| Compound | Space group | Theory | Result |
|---|---|---|---|
| RbPbPS4 | P2_12_12_1 | r²SCAN+rVV10 | 44 component of the elastic stiffness tensor in Voigt notation 12.9 GPa; 55 component of the elastic stiffness tensor in Voigt notation 0.9 GPa; 66 component of the elastic stiffness tensor in Voigt notation 10.2 GPa |
| La3Pt4Al7 | C2/m | r2SCAN | 44 component of the elastic stiffness tensor in Voigt notation 54.9 GPa; 55 component of the elastic stiffness tensor in Voigt notation 31.7 GPa; 66 component of the elastic stiffness tensor in Voigt notation 36.5 GPa; 15 component of the elastic stiffness tensor in Voigt notation -5.1 GPa; 25 component of the elastic stiffness tensor in Voigt notation -6.1 GPa; 35 component of the elastic stiffness tensor in Voigt notation 4.2 GPa |
| SrZn2GaAl | I4mm | r2SCAN | 11 component of the elastic stiffness tensor in Voigt notation 121 GPa; 12 component of the elastic stiffness tensor in Voigt notation 11.3 GPa; 13 component of the elastic stiffness tensor in Voigt notation 41.1 GPa; 33 component of the elastic stiffness tensor in Voigt notation 103 GPa; 44 component of the elastic stiffness tensor in Voigt notation 37.4 GPa; 66 component of the elastic stiffness tensor in Voigt notation 30.9 GPa |
| NiCr(PO4)2 | P2_1/m | r²SCAN+U | 46 component of the elastic stiffness tensor in Voigt notation 2.0 GPa |
| Y4Ni13C4 | Cmmm | r2SCAN | 44 component of the elastic stiffness tensor in Voigt notation 59.6 GPa; 55 component of the elastic stiffness tensor in Voigt notation 56.0 GPa; 66 component of the elastic stiffness tensor in Voigt notation 82.2 GPa |
| MoGaAl4 | P6322 | r2SCAN | 11 component of the elastic stiffness tensor in Voigt notation 250 GPa; 12 component of the elastic stiffness tensor in Voigt notation 64.4 GPa; 13 component of the elastic stiffness tensor in Voigt notation 64.5 GPa; 33 component of the elastic stiffness tensor in Voigt notation 299 GPa; 44 component of the elastic stiffness tensor in Voigt notation 108 GPa |
| ScRhCuSn | F-43m | r2SCAN | 11 component of the elastic stiffness tensor in Voigt notation 166 GPa; 12 component of the elastic stiffness tensor in Voigt notation 128 GPa; 44 component of the elastic stiffness tensor in Voigt notation 66.3 GPa |
| Ba4Cu3O6Se | Im-3m | r2SCAN | 11 component of the elastic stiffness tensor in Voigt notation 163 GPa; 12 component of the elastic stiffness tensor in Voigt notation 64.7 GPa; 44 component of the elastic stiffness tensor in Voigt notation 50.8 GPa |
| Nd2InGe2 | P4/mbm | r2SCAN | 11 component of the elastic stiffness tensor in Voigt notation 93.7 GPa; 12 component of the elastic stiffness tensor in Voigt notation 44.6 GPa; 13 component of the elastic stiffness tensor in Voigt notation 53.4 GPa; 33 component of the elastic stiffness tensor in Voigt notation 128 GPa; 44 component of the elastic stiffness tensor in Voigt notation 54.8 GPa; 66 component of the elastic stiffness tensor in Voigt notation 34.7 GPa |
| Ca2Zn | C2/m | r2SCAN | 46 component of the elastic stiffness tensor in Voigt notation -3.3 GPa |
| MgIr2Sn2 | P-3m1 | r2SCAN | 11 component of the elastic stiffness tensor in Voigt notation 204 GPa; 12 component of the elastic stiffness tensor in Voigt notation 98.1 GPa; 13 component of the elastic stiffness tensor in Voigt notation 95.7 GPa; 33 component of the elastic stiffness tensor in Voigt notation 290 GPa; 44 component of the elastic stiffness tensor in Voigt notation 57.2 GPa; 14 component of the elastic stiffness tensor in Voigt notation -3.6 GPa |
| C8H14F2O5 | P-1 | r²SCAN+rVV10 | 44 component of the elastic stiffness tensor in Voigt notation 8.0 GPa; 55 component of the elastic stiffness tensor in Voigt notation 8.0 GPa; 66 component of the elastic stiffness tensor in Voigt notation 6.9 GPa; 14 component of the elastic stiffness tensor in Voigt notation 2.2 GPa; 15 component of the elastic stiffness tensor in Voigt notation 0.9 GPa; 16 component of the elastic stiffness tensor in Voigt notation 3.0 GPa |